{"formula": "Σ9 (221)[1-10] symmetric tilt GB in fcc Al with substitutional Cd", "case": "one Cd atom per 0.48 nm² of GB area, tension normal to the GB at 0 K, lateral lattice parameters fixed, 80-site bicrystal, minimum width 5.6 Å, GB spacing 14 Å", "xc": "r2SCAN", "remark": "not checked against measurements; too small to tell from the scatter between runs", "ideal tensile strength change Δσ_max/σ_max(clean GB) [%]": 3.0}